With rev-vdW-DF2, we obtain for MgZnO2 in R-3m, No. 166 (-4.5% equibiaxial strain in (0001)) an atomic volume of 9.3 Å3/atom.
Calculations on B3SbP4 in P-4m2, No. 115 with DFT (PBEsol) yield an atomic volume of 14.7 Å3/atom.
Calculations on TaVN2 in P3m1, No. 156 with DFT (PBEsol) yield an atomic volume of 11.6 Å3/atom.
Calculations on Rb3NbO8 in I-42m, No. 121 with MACE-MPA-0 (machine-learned potential) yield an atomic volume of 17.7 Å3/atom.
Calculations on InY2AlN4 in P-4m2, No. 115 (-1% [100] uniaxial strain) with DFT (PBE) yield an atomic volume of 15.2 Å3/atom.
Calculations on Sc2Al3B3N8 in Pm, No. 6 (at 4 GPa) with DFT (r2SCAN) yield an atomic volume of 9.3 Å3/atom.
With DFT (PBE), we obtain for HfZrRuN3 in P21/m, No. 11 an atomic volume of 11.5 Å3/atom.
Calculations on Ge2SbInTe5 in P3m1, No. 156 with rVV10 yield an atomic volume of 31.0 Å3/atom.
With DFT (PBEsol), we obtain for Sr2FeNiO6 in Fm-3m, No. 225 an atomic volume of 10.8 Å3/atom.
With DFT (PBEsol), we obtain for CrIr3 in Pm-3m, No. 221 an atomic volume of 13.5 Å3/atom.
With DFT (PBEsol), we obtain for TaVS5 in Cmcm, No. 63 (at 6 GPa) an atomic volume of 22.0 Å3/atom.
Calculations on Ti7NiSi8 in Cm, No. 8 (-1.5% equibiaxial strain in (001)) with DFT (PBE) yield an atomic volume of 14.6 Å3/atom.